Computed values

crystal	system	method	remark	result
MoP (112̄4) twin boundary (WC type)	-	r2SCAN + Landauer transport	this method missed its lab check on pure metals' clean boundaries	areal resistance 1.44 fΩ m²; mean electron reflectivity 51.1 %; area-normalised Landauer conductance, G/A 0.3550 ×10¹⁵ S/m²
25° (2̄ 2 0 5)/(1̄ 1 0 1) asymmetric GB in hcp Ru	-	r2SCAN + Landauer transport	this method missed its lab check	areal resistance 0.639 fΩ m²; mean electron reflectivity seen from the (2̄ 2 0 5) grain 53.4 %; mean electron reflectivity seen from the (1̄ 1 0 1) grain 50.2 %; area-normalised Landauer conductance, G/A 0.8112 ×10¹⁵ S/m²
θ-CuAl₂ grain boundary (asymmetric, 32°, planes (3̄ 2̄ 3)/(1̄ 3̄ 8))	-	LAK + Landauer transport	the same calculation in r2SCAN missed its lab check on pure metals' clean boundaries	areal resistance 1.01 fΩ m²; mean electron reflectivity seen from the (3̄ 2̄ 3) grain 47.7 %; mean electron reflectivity seen from the (1̄ 3̄ 8) grain 52.3 %; area-normalised Landauer conductance, G/A 0.4957 ×10¹⁵ S/m²
Σ5 (310)[001] symmetric tilt grain boundary in bcc V	-	PBEsol + Landauer transport	the same calculation in r2SCAN missed its lab check; its magnetic state is unsure	areal resistance 0.522 fΩ m²; mean electron reflectivity 53.6 %; area-normalised Landauer conductance, G/A 1.027 ×10¹⁵ S/m²
intrinsic stacking fault on (1 1 1) with displacement vector 1/6[1 1 -2] in fcc Rh	-	PBEsol + Landauer transport	the same calculation in r2SCAN missed its lab check	areal resistance 0.103 fΩ m²; mean electron reflectivity 18.5 %; area-normalised Landauer conductance, G/A 1.789 ×10¹⁵ S/m²
symmetric tilt boundary on the (101̄3) plane of hcp hafnium, rotation axis [12̄10]	-	LAK + Landauer transport	the same calculation in r2SCAN missed its lab check	areal resistance 2.11 fΩ m²; mean electron reflectivity 53.5 %; area-normalised Landauer conductance, G/A 0.2534 ×10¹⁵ S/m²
CsCl-structured RuAl(110) on both sides of 12.7 Cl atoms per square nanometre	bottom-to-top order, close-packed directions parallel	LAK + Landauer transport	the same calculation in r2SCAN missed its lab check on sharp joins of pure metals; an idealized interface; tunneling, so only an order of magnitude	areal resistance 175 fΩ m²; mean electron reflectivity 99.6 %; area-normalised Landauer conductance, G/A 0.005676 ×10¹⁵ S/m²
the Σ33 (554)[1-10] symmetric tilt grain boundary in bcc Ta	-	r2SCAN + Landauer transport	this method missed its lab check	areal resistance 0.650 fΩ m²; mean electron reflectivity 52.7 %; area-normalised Landauer conductance, G/A 0.8114 ×10¹⁵ S/m²
the C54 TiSi2(001) / 4 atomic planes of W2N (fcc metal with ordered N in half of its octahedral holes)(001) / C54 TiSi2(001) junction	listed from the bottom up, matched at 7:8:7 surface cells, strained by up to 2.5%, each crystal's close-packed rows turned from the last one's by 14° then 14°, with a the shortest axis and c the longest	LAK + Landauer transport	the same calculation in r2SCAN missed its lab check on sharp joins of pure metals; an idealized interface; a layer is distorted or partly rebuilt	areal resistance 4.78 fΩ m²; mean electron reflectivity 71.8 %; area-normalised Landauer conductance, G/A 0.1500 ×10¹⁵ S/m²
junction with 6 atomic layers of NaCl-type TiN(001) sandwiched between bcc W(110) electrodes	stack listed bottom to top, 15:12:15 surface unit cells, maximum strain 2.2%, twist between close-packed rows of successive crystals 8° then 8°	LAK + Landauer transport	the same calculation in r2SCAN missed its lab check on sharp joins of pure metals; an idealized interface	areal resistance 3.61 fΩ m²; mean electron reflectivity 71.5 %; area-normalised Landauer conductance, G/A 0.1979 ×10¹⁵ S/m²
Ir2Si-terminated MnP-type IrSi(101) / 7.3 Cl atoms per nm² / Ir2Si-terminated MnP-type IrSi(101) junction	stack order from bottom to top, close-packed directions parallel, twin-related electrodes	PBEsol + SOC + Landauer transport	the same calculation in r2SCAN missed its lab check on sharp joins of pure metals; an idealized interface; may not be converged	areal resistance 9.39 fΩ m²; mean electron reflectivity 70.1 %; area-normalised Landauer conductance, G/A 0.07460 ×10¹⁵ S/m²
the asymmetric 48.2° grain boundary (5 -7 1)/(-1 -1 1) (Σ15) in fcc Cu	-	r2SCAN + Landauer transport	this method missed its lab check	areal resistance 0.229 fΩ m²; mean electron reflectivity seen from the (5 7̄ 1) grain 22.2 %; mean electron reflectivity seen from the (1̄ 1̄ 1) grain 19.2 %; area-normalised Landauer conductance, G/A 0.9029 ×10¹⁵ S/m²
the (105)[010] symmetric tilt grain boundary in C11b MoSi2	-	PBEsol + Landauer transport	the same calculation in r2SCAN missed its lab check on pure metals' clean boundaries; sensitive to the cell, as the crystal has few channels	areal resistance 10.0 fΩ m²; mean electron reflectivity 60.8 %; area-normalised Landauer conductance, G/A 0.06058 ×10¹⁵ S/m²
NiSi(010)/TaN(111)/NiSi(010) sandwich with MnP-type NiSi and 7 atomic planes of Ta-terminated rock-salt TaN	stack listed bottom to top, 3:10:3 surface unit cells, maximum strain 2.3%, twist between close-packed rows of successive crystals 7° then 7°	LAK + Landauer transport	the same calculation in r2SCAN missed its lab check on sharp joins of pure metals; an idealized interface; a lower structure may exist	areal resistance 3.54 fΩ m²; mean electron reflectivity 66.0 %; area-normalised Landauer conductance, G/A 0.1862 ×10¹⁵ S/m²
the hcp Os(0001) / bcc W(110) junction	listed from the bottom up, matched at 15:14 surface cells, strained by up to 1%, each crystal's close-packed rows turned from the last one's by 11°	LAK + Landauer transport	the same calculation in r2SCAN missed its lab check; an idealized interface	areal resistance 1.39 fΩ m²; 1 − T̄ for electrons incident from the lower Os (T̄ = mean transmission probability) 71.0 %; ⟨R⟩ for electrons impinging from the top W lead 42.7 %; area-normalised Landauer conductance, G/A 0.4084 ×10¹⁵ S/m²
Σ77 (645)[11-2] symmetric tilt grain boundary in bcc Mo	-	LAK + Landauer transport	the same calculation in r2SCAN missed its lab check	areal resistance 0.830 fΩ m²; mean electron reflectivity 49.0 %; area-normalised Landauer conductance, G/A 0.5905 ×10¹⁵ S/m²